Simulation summary

Formula  System  Theory  Remark  Result
amorphous InGaZnO₄ with 6.9 OH/nm²  band of the torsion of OH bonded to Ga (one mode per cell) at the reacting site before the step O-H* + Si2Cl6 → O-Si(SiCl3)Cl2* + HCl (SiCl3 = trichlorosilyl), A_cell = 1.2 nm²  r2SCAN+rVV10  not checked against measurements; one small patch, and a learned potential made the glass  IR intensity per cell with the field normal to the surface 23 km/mol
Al–Cl bond cleavage in Al(N(CH₃)₂)Cl* to give Al(N(CH₃)₂)* and Cl* on Al-terminated Ni₂Al₃(101̄1)  -  RPBE//rev-vdW-DF2  -  reaction barrier measured from the adsorbed reactant 0.61 eV
Mg in place of Ti paired with a vacancy of O at the 180° domain wall on (100) in tetragonal BaTiO3  with a and b clamped to SrTiO3, charge 0, defect at (0.5, 0.5, 0.5) and (0.5, 0.5, 0) of the non-polar parent's cell, one defect per 65 Å² of wall  r2SCAN+rVV10  not checked against measurements; the defect partly reverses its neighbours  defect binding energy at the domain wall, where positive values favour binding 0.022 eV; absolute value of the defect energy difference between the two domains 0.037 eV
monoclinic ZrO₂(1̄11) hydroxylated to 4.5 bridged OH groups/nm²  Co atom (bonded to 5 C and Co; one of 2 alike) of intact adsorbed dicobalt hexacarbonyl tert-butylacetylene, adsorption density 0.75 nm⁻²  r2SCAN ΔSCF on r2SCAN+rVV10 geometries  not checked against measurements; at best metastable, as a reacted form is lower; less sure for a transition metal in a compound  initial-state part of the Co 2p3/2 shift (relative to Co bonded to 5 C and Co in gaseous CCTBA) 0.15 eV